Task: estimate the r2SCAN meta-GGA result for Rb2NaCo(CN)6 (P21/c).
Answer: mean Bader charge (Rb) 0.90 e, mean Bader charge (Na) 0.90 e, mean Bader charge (Co) 1.01 e, mean Bader charge (C) 0.85 e and mean Bader charge (N) -1.47 e

Q: What does r2SCAN+U give for orthorhombic Ba$_4$Fe$_3$O$_{10}$ (Cmce, No. 64)?
A: The electron density of states mass is 10 m_e, the effective density of conduction states at 300 K is 7.9e+20 per cm³, the distance to the next conduction band of its spin is 0.00 eV, the distance to the conduction bottom of the other spin is 0.62 eV, the hole mass is 7.7 m_e and the hole density of states mass is 8.6 m_e.

Task: estimate the r2SCAN meta-GGA result for tetragonal Sr$_2$AgAu$_3$Al$_4$ (P-4m2, No. 115).
Answer: resistivity times mean free path along worst axis 37.3 ×10⁻¹⁶ Ω m²

Q: What does r2SCAN meta-GGA give for tetragonal MgZr$_4$Pd (P4/mmm, No. 123)?
A: The nearest neighbours (Zr–Pd) is 2.91 Å, the nearest neighbours (Zr–Zr) is 3.12 Å and the nearest neighbours (Mg–Zr) is 3.16 Å.

Q: What does r2SCAN shifted to the HSE06 gap + SOC give for Ba2Ca2BiSbO (I4mm)?
A: The calculated onset above band gap is 0.04 eV, the onset of direct absorption at 10 per μm is 2.16 eV, the direct absorption at 589 nm is 8.4 per μm and the efficiency of an ideal solar cell 0.5 μm thick by direct absorption is 11.2 %.

Task: estimate the r2SCAN meta-GGA result for hexagonal Zr$_6$CrSb$_2$ (P-62m, No. 189).
Answer: elastic constant (C11) 190 GPa, elastic constant (C12) 87.6 GPa, elastic constant (C13) 70.6 GPa, elastic constant (C33) 135 GPa and elastic constant (C44) 74.3 GPa

Task: estimate the r2SCAN+rVV10 shifted to the HSE06 gap result for monoclinic KNbOBr$_2$Cl$_2$ (C2, No. 5).
Answer: refractive index at 589 nm (along b) 1.99, refractive index at 589 nm (at 29° from a) 2.11 and refractive index at 589 nm (at 46° from c) 2.28

Task: estimate the r2SCAN meta-GGA result for Nb4V2C3P3 (C2/c).
Answer: volume 12.8 Å³ per atom